Simulation summary

GGA-PBEsol predicts that TaNbP2O10 in P4mm has an energy of mixing ΔE_mix (reference states: NbPO5 and TaPO5, both in space group P4/nmm) of 1.355 meV/atom.